{"compound": "Si(100)-(2×1), with one NH2 and one H on each dimer, and every NH2 on the same side of the row", "system": "cell's unreacted N-H bonds (2, held in place) around the step N-H* + SiMe3(NMe2) → N-SiMe3* + HNMe2, 1.2 nm² cell", "method": "PBEsol Born charges", "remark": "not checked against measurements; rough, from few k-points", "pre-reaction IR intensity summed over their stretching modes, with the field perpendicular to the surface [km/mol]": 4}
{"compound": "H-saturated Ge(100)-2×1 (two H per dimer, one on each Ge)", "system": "cell's unreacted Ge-H bonds (7, held in place) around the step Ge-H* + HfCl4 → Ge-Cl* + HfHCl3, cell covering 1.3 square nanometres", "method": "PBEsol Born charges", "remark": "not checked against measurements; rough, from few k-points", "pre-reaction IR intensity summed over their stretching modes, with the field perpendicular to the surface [km/mol]": 177}
{"compound": "α-cristobalite SiO2(101) with a single-silanol density of 4.9 nm⁻²", "system": "cell's unreacted O-H bonds (5, held in place) around the step O-H* + InMe3 → O-InMe2* + CH4, cell covering 1.6 square nanometres", "method": "PBEsol Born charges", "remark": "not checked against measurements; the product may have lower forms; rough, from few k-points", "summed IR stretch intensity (after the step, E ⊥ surface) [km/mol]": 26}